Calculated properties

| formula | symmetry | system | method | remark | result |
|---|---|---|---|---|---|
| chalcopyrite GaAlAs2 | I-42d | (110) surface, 10.0 Å film | PBEsol | - | specific surface energy 0.77 J/m2 |
| Cu2ZnSiSe3Te | No. 8 | - | r2SCAN | - | lattice parameter along the a axis 8.013 Å; b-axis lattice constant 7.930 Å; length of lattice vector c 6.890 Å |
| PdNi2Sn4 | No. 166 | neutral Sn vacancy (V_Sn) (10-fold site), cell size N_atoms = 28 | HSE06 | - | density of states within about 0.4 eV of the Fermi energy 0.318 states/eV per atom |
| Ti3In | Pm-3n | Mg substituting for In, 1 in 8 | r2SCAN | - | density of states within about 0.4 eV of the Fermi energy 1.341 states/eV per atom |
| ScTiIr | No. 157 | neutral Sc vacancy (V_Sc), cell size N_atoms = 27 | HSE06 | - | density of states within about 0.4 eV of the Fermi energy 0.740 states/eV per atom |
| Ni3InBi | P-6m2 | (11-20) surface, 6.4 Å film | LDA | doubtful: it includes the strain energy of another functional's geometry | specific surface energy 1.14 J/m2 |
| CaMgNiGe2 | No. 119 | substitutional Sr impurity at the Ca site (Sr_Ca), 1/5 substitution | r2SCAN | - | density of states within about 0.4 eV of the Fermi energy 0.477 states/eV per atom |
| Zr2Nb | P4/nmm | neutral Nb vacancy, 24-atom cell | r²SCAN+SOC | - | density of states within about 0.4 eV of the Fermi energy 1.333 states/eV per atom |
| ordered Sn0.75Ge0.25Se (1 1 0) | No. 13 | 10.5 Å thick film | rMS-RPBEl | - | ionization potential 4.01 eV |
| AuGaBrI3 | P1 | sheet, 2 layers | rev-vdW-DF2 | - | orientationally averaged effective hole mass (harmonic average) 0.943 m₀ |
| Ag6InGa8 | R-3 | - | TM | doubtful | density of states within about 0.4 eV of the Fermi energy 0.286 states/eV per atom |
| Cs2GeBr6 (1 1 0) | No. 225 | 3.8 Å thick film | r²SCAN+SOC | doubtful: it includes the strain energy of another functional's geometry | specific surface energy 0.13 J/m2 |
| Na2Li2PbSb2 (0001) | No. 166 | 8.4 Å thick film | MS2 | - | ionization potential 2.63 eV |
| Mg3LaRh8 | Cm | neutral Rh vacancy (site 2 of 4), 36-atom cell, from the pure elements | SG4 | doubtful: it includes the strain energy of another functional's geometry | defect formation energy 1.52 eV |
| ordered In0.625Al0.375As0.75Sb0.25 | No. 1 | neutral Sb on the In site (Sb_In) (site 5 of 5), cell size N_atoms = 32 | HSE06 | - | computed maximum bandgap in the neighbourhood of the Fermi energy 0.272 eV; computed energy gap between occupied and unoccupied states 0.272 eV |
| HfVS2Te2 | No. 10 | free-standing 2D crystal, layer count 1 | r2SCAN | - | density of states within about 0.2 eV of the Fermi energy 0.412 states/eV per atom; spin polarization ratio near the Fermi energy 62.57 %; maximum local spin moment 1.489 Bohr magnetons |
| YGa5Al | No. 123 | substitutional Ca impurity at the Y site (Ca_Y), 25% Ca-doped | r2SCAN | - | density of states within about 0.4 eV of the Fermi energy 0.342 states/eV per atom |
| Sc2Pd2Ga | No. 71 | - | r²SCAN+SOC | - | density of states within about 0.2 eV of the Fermi energy 0.591 states/eV per atom |
| Sr2ZnSb2 | No. 72 | - | r2SCAN | - | lattice parameter along the a axis 6.927 Å; b-axis lattice constant 13.61 Å; length of lattice vector c 6.783 Å |
| Y3CoTe (1 1 0) | No. 11 | 6.9 Å thick film | LDA | - | electron work function 3.44 eV |
| Sc6IrAg5 | No. 71 | substitutional Pt impurity at the Ag site (Pt_Ag) (site 1 of 3), 1/10 substitution | r2SCAN | - | density of states within about 0.4 eV of the Fermi energy 0.693 states/eV per atom |
| CsVF3 | No. 221 | - | PBEsol+DMFT | - | maximum long-time d-shell magnetic moment in the paramagnetic phase 2.969 Bohr magnetons; max. d-shell μ_inst 3.003 Bohr magnetons |
| Ti2CrRh | P4/mmm | (110) surface, 4.2 Å film | r2SCAN | - | average nearest-neighbour interatomic distance 2.405 Å; height difference between the highest and lowest nuclei in the film 2.368 Å; minimum nearest-neighbour distance 2.356 Å |
| AlInGa6Te6S2 | Cm | - | PET-OMat-S+D3(BJ) (machine-learned potential) | - | average volume per atom 28.3 A^3/atom |